formula  symmetry  method  result
GeBi$_{3}$SbS$_{7}$  P3m1, No. 156  rev-vdW-DF2  volume per atom 25 A^3/atom
AsSbSeTe2  Imm2  PBE  formation enthalpy 0.0 eV per atom